formula  case  method  remark  mean ICOHP of the intact back bonds to Ni before the modification (surface Al bonded to 1 F of the added atoms) [eV]  mean ICOHP of the intact back bonds to Ni after the modification (surface Al bonded to 1 F of the added atoms) [eV]
F-adsorbed NiAl(110) (θ = 4.3 F/nm², initially adsorbate-free surface)  cell area 0.92 nm²  r2SCAN+rVV10  a rebuilt layer, which a real surface needn't reach; from a provisional projection  -1.40  -1.40